At the evGW0 from r2SCAN level, Dion–Jacobson CsBa<sub>2</sub>Nb<sub>3</sub>O<sub>10</sub> shows a smallest direct gap from eigenvalue self-consistent GW0 of 3.75 eV.

According to evGW0 from PBE, HfGeO4 (I41/a) has a smallest direct gap from eigenvalue self-consistent GW0 of 6.89 eV.

At the evGW0 from r2SCAN level, NaMgSb (P4/nmm) shows a smallest direct gap from eigenvalue self-consistent GW0 of 2.28 eV.

According to evGW0 from r2SCAN, LiSi<sub>2</sub>N<sub>3</sub> (Cmc2<sub>1</sub>) has a smallest direct gap from eigenvalue self-consistent GW0 of 8.09 eV.